DFT results

## ordered Cs0.5K2.5Sb [P3m1]
SCAN+rVV10 results
volume: 44.2 Å³/atom

## Cu2AgAsSe4 [P-42m]
LDA results
volume: 19.2 Å³/atom

## PuGe3 [Pm-3m]
PBEsol results
remark: not the ground state
volume: 18.3 Å³/atom

## HfS3 [P21/m], +1.5% [100] uniaxial strain
rev-vdW-DF2 results
volume: 20.4 Å³/atom

## Pd2Se3 [R-3m]
rev-vdW-DF2 results
volume: 19.6 Å³/atom

## Sb4N6O [Pnnm]
SevenNet-0 (machine-learned potential) results
volume: 21.8 Å³/atom

## mu-Ni7Nb6
PBEsol results
volume: 13.4 Å³/atom

## CoHfSi [Pnma], biaxially strained by -1.2% in the (001) plane
r2SCAN results
volume: 14.0 Å³/atom